compound	symmetry	case	method	remark	E$_{vac}$ − E$_{CBM}$ [eV]
CaGa4O7	C2/c	(100) surface, ending in half a plane of CaO over 2 O, from the bulk band edges	HSE06	-	2.69
TlIn3S5	C2/m	(001) surface, ending in half a plane of In over S, from the bulk band edges	r2SCAN	-	3.79
CoC$_{4}$N$_{2}$H$_{4}$Cl$_{2}$(021) slab	Cmmm, No. 65	0.5 Cl (out of C$_{2}$Cl) termination above 2 H, C$_{2}$Cl$_{0.5}$ (out of C$_{2}$Cl) and CoN$_{2}$, from the bulk band edges	r2SCAN+rVV10	-	4.48
Cs$_{3}$NpO$_{4}$(OH)$_{2}$·3H$_{2}$O(100) slab	C2/c, No. 15	a half layer of CsO termination above H, from the bulk band edges	r2SCAN	-	3.26
Rb2UF6 (rubidium hexafluorouranate(IV))	No. 63	(021) surface plane, F-terminated, with Rb and 2 F beneath, from the bulk band edges	HSE06	-	1.84
CuCa$_{2}$F$_{8}$(20$\bar{1}$) slab	C2/m, No. 12	F termination above F and Ca, from the bulk band edges	r2SCAN	The electron affinity lies outside the usual range, so it may be wrong	9.06
pseudolyonsite (copper(II) orthovanadate)	-	(111) facet, O (out of 3 O) termination above Cu, O, 2 O (out of 3 O) and V, from the bulk band edges	r2SCAN	-	6.41
Ru$_{3}$HfBa$_{4}$O$_{12}$(10$\bar{1}$1) slab	R$\bar{3}$m, No. 166	Ba termination above O, from the bulk band edges	r2SCAN	-	2.89
IrCuF$_{6}$(010) slab	P$\bar{1}$, No. 2	F termination above 2 F, from the bulk band edges	r2SCAN	-	7.32
K$_{4}$B$_{10}$O$_{19}$H$_{4}$(11$\bar{1}$) slab	C2/c, No. 15	K termination above a half layer of K$_{2}$H$_{2}$ and O, from the bulk band edges	r2SCAN	-	-0.04
ordered ZnTe$_{0.5}$S$_{0.5}$(11$\bar{3}$) slab	Cm, No. 8	Zn$_{2}$TeS termination above Zn$_{2}$TeS, from the bulk band edges	HSE06	-	3.63
ordered CdTe$_{0.75}$S$_{0.25}$(010) slab	Pmm2, No. 25	CdTe termination above CdTe and CdTe, from the bulk band edges	HSE06	-	4.35